DFT results

compound & space group & functional & result & observed \\
\hline
Ag2 La1 Zn4 & I4/mmm, tetragonal & DFT-PBEsol & elastic constant C33 182.4 GPa; elastic constant C44 18.47 GPa; Poisson's ratio (Hill) 0.341; speed of sound (longitudinal, polycrystalline) 4.006 km s⁻¹; transverse elastic wave velocity in the polycrystal 1.968 km s⁻¹; θ_D from elastic constants 253.3 K & - \\
lithium rhenate(VII) & I-4, tetragonal & DFT-HSE06 & theoretical band gap 5.8 eV & - \\
In1 K1 Nb1 Te4 Tl1 & I222, orthorhombic & DFT-HSE06 & theoretical min. direct gap 1.611 eV & - \\
barium tungsten oxide & I4_1/amd, tetragonal & DFT-r2SCAN & lattice constant a 8.029 angstrom; lattice constant c 7.180 angstrom; calculated density 5.528 g cm⁻³; mean nearest-neighbour (NN) spacing 1.934 angstrom & BaWO4 (tetragonal, I41/a): density 6.4 g/cm³ \\